Ti3Zn2In in P4/mmm, #123
functional: PBEsol
volume: 16.0 Å³ per atom